Computed values

| Crystal | Space group | Case | Method | Remark | Result | experimental value |
|---|---|---|---|---|---|---|
| Ti2CuIn | I4/mmm | - | r²SCAN | - | site magnetic moment (max.) 0.90 μ_B; spontaneous magnetization 0.00 T; unsigned degree of spin polarisation at EF 0.00 %; min(E_non-FM) − EFM -17 meV per magnetic atom | - |
| Co2SiO4 | Imma | - | HSE | - | magnetization M 0.0 μB/atom | - |
| BiSe2 | C2/m | - | r2SCAN+rVV10 | - | shear modulus of elasticity 16 GPa; elastic modulus 40 GPa | - |
| LiBeAsO4 | R3 | - | HSE | - | calculated electronic band gap 6.4 eV | - |
| monoclinic Cu2SiS3 | - | (021)-oriented surface | r²SCAN | may be polar | specific surface energy 0.5 J/m^2 | - |
| rock-salt MgSe | Fm-3m | - | AFQMC on cohesion (with the RPA's size correction) | - | E_coh (AFQMC) 3.59 eV/atom; relative correlation contribution to the cohesive energy 34 % | MgSe (phase not stated): cohesive energy = 662 kJ/mol (heats of formation) |
| Pt2TlBi | P-6m2 | - | rev-vdW-DF2 | - | magnetization M 0.0 μB/atom | - |
| YSb3Te6 | R3m | - | r²SCAN | - | incompressibility 23 GPa | - |
| Rb2HgSnTe4 | I-42m | - | r²SCAN | - | density 5.55 g cm⁻³; energy relative to competing phases -21 meV/atom; atomization energy per atom 2.50 eV/atom | - |
| Mn2As | P4/nmm | - | r²SCAN | - | density 6.52 g cm⁻³; energy relative to competing phases -3 meV/atom; atomization energy per atom 3.47 eV/atom; density of states at the Fermi level 0.42 per eV per atom | - |
| LaNi | Cmcm | - | r²SCAN | - | density 7.20 g cm⁻³; energy relative to competing phases -18 meV/atom; density of states at the Fermi level 0.78 per eV per atom | - |
| CoNiSi4 | P4/mmm | - | r²SCAN | - | volume per atom 13 Å³/atom | - |
| NiSb3 | Im-3 | - | r²SCAN | - | magnetization M 0.0 μB/atom | - |
| Fe3Co4Ge | P4/mmm | - | r²SCAN | - | density 8.56 g cm⁻³; energy relative to competing phases 6 meV/atom; atomization energy per atom 4.80 eV/atom; density of states at the Fermi level 0.24 per eV per atom | - |
| Gd3CuO6 | P-1 | - | HSE | - | calculated electronic band gap 2.2 eV | - |
| SiTe | R-3m | - | HSE | - | calculated electronic band gap 0.0 eV | SiTe (amorphous): optical gap = 1.24 eV (mobility edge to mobility edge transition, pump-probe reflectivity) |